First-principles data

When Hf solute in TiSi (space group Pnma) (rich limits from the elemental reference phases or the onset of spontaneous vacancy formation, neglecting secondary compound phases) is calculated with PBEsol on r2SCAN geometries (remark: the same calculation in r2SCAN missed its lab check), the activation energy for Ti-vacancy-mediated diffusion at equilibrium under Ti-rich conditions, referenced to the most stable site is 6.94 eV and the Si-rich equilibrium activation enthalpy of diffusion via V_Ti, with its most stable site as the zero of energy is 5.23 eV.
We ran optB86b-vdW on r2SCAN geometries on Hf solute in TiN (space group Fm-3m) (rich limits from the elemental reference phases or the onset of spontaneous vacancy formation, neglecting secondary compound phases) (remark: the same calculation in r2SCAN missed its lab check) and found that its activation energy for Ti-vacancy-mediated diffusion at equilibrium under Ti-rich conditions, referenced to the most stable site is 7.02 eV and its N-rich equilibrium activation enthalpy of diffusion via V_Ti, with its most stable site as the zero of energy is 4.50 eV.
When Ga solute in Ti<sub>2</sub>N (space group P4<sub>2</sub>/mnm) (rich limits from the elemental reference phases or the onset of spontaneous vacancy formation, neglecting secondary compound phases) is calculated with PBEsol on r2SCAN geometries (remark: the same calculation in r2SCAN missed its lab check; this route is in doubt), the activation energy for Ti-vacancy-mediated diffusion at equilibrium under Ti-rich conditions, referenced to the most stable site is 6.55 eV and the N-rich equilibrium activation enthalpy of diffusion via V_Ti, with its most stable site as the zero of energy is 3.78 eV.
When Re solute in TiB<sub>2</sub> (space group P6/mmm) (rich limits from the elemental reference phases or the onset of spontaneous vacancy formation, neglecting secondary compound phases) is calculated with r2SCAN (remark: this method missed its lab check; may not be converged with the cell's size; this route is in doubt), the activation energy for Ti-vacancy-mediated diffusion at equilibrium under Ti-rich conditions, referenced to the most stable site is 11.39 eV and the B-rich equilibrium activation enthalpy of diffusion via V_Ti, with its most stable site as the zero of energy is 8.02 eV.
We ran RPBE on r2SCAN geometries on Co solute in TiSi<sub>2</sub> (space group Cmcm) (rich limits from the elemental reference phases or the onset of spontaneous vacancy formation, neglecting secondary compound phases) (remark: the same calculation in r2SCAN missed its lab check; this route is in doubt) and found that its activation energy for Ti-vacancy-mediated diffusion at equilibrium under Ti-rich conditions, referenced to the most stable site is 8.88 eV and its Si-rich equilibrium activation enthalpy of diffusion via V_Ti, with its most stable site as the zero of energy is 5.55 eV.